Simulation summary

a-InGaZnO$_{4}$ (cooling rate 3 K/ps), O atom (bonded to 2 In and 2 Zn; 2.51 Å from the defect) at an O vacancy (charge 0; the missing O was bonded to 2 In and 1 Zn; nearest metals In at 1.8 Å, In at 1.9 Å, Zn at 2.0 Å, Ga at 3.0 Å and Zn at 3.4 Å) by r2SCAN (remark: such values missed their lab check; a learned potential made the glass) -> ¹⁷O quadrupole coupling constant (C_Q) -4.56 MHz, η (EFG) 0.81